Computed values

## CuBe₂GaSe₄ (space group I4̄2m)
r²SCAN+rVV10 results
volumetric mass density: 5.05 g/cm3
energy above the convex hull of competing phases: 25 meV per atom
cohesive energy per atom: 3.94 eV per atom